Computed values

With vdW-DF-cx, we obtain for L12 FeNi$_3$(1 1 1) (space group Pm$\bar{3}$m) (6.1 Å thick layer) (remark: doubtful: it includes the strain energy of another functional's geometry) a surface energy of 2.86 J/m2.
With PET-OMat-S (machine-learned potential), we obtain for ordered Ga$_{0.5}$Al$_{0.5}$N(11$\bar{2}$0) (space group R3m) (6.3 Å thick layer) a surface energy of 1.97 J/m2.
With DFT-PBEsol, we obtain for Pd(0 0 1) (space group Fm$\bar{3}$m) (7.7 Å thick layer) a surface energy of 1.93 J/m2. When Pd (fcc, Fm-3m) is measured, the mean surface energy is 2.1 J/m².
With PBE+D3(BJ), we obtain for SnSi$_4$C$_3$Ge$_2$(11$\bar{2}$0) (space group P3m1) (5.2 Å thick layer) (remark: doubtful: it includes the strain energy of another functional's geometry) a surface energy of 1.06 J/m2.
Calculations on hexagonal GdCl$_3$(0001) (8.1 Å thick layer) with DFT-PBEsol yield a surface energy of 0.17 J/m2.
Calculations on PdPtSi$_2$(0 1 0) (space group Pmc2$_1$) (18.0 Å thick layer) with DFT-PBEsol yield a surface energy of 2.24 J/m2.
With DFT-r2SCAN, we obtain for HfTi$_2$CN$_2$(0 1 0) (space group Imm2) (4.3 Å thick layer) a surface energy of 1.73 J/m2.
Calculations on w-AlN(10$\bar{1}$0) (10.8 Å thick layer) with PET-OMAD-S (machine-learned potential) yield a surface energy of 2.25 J/m2.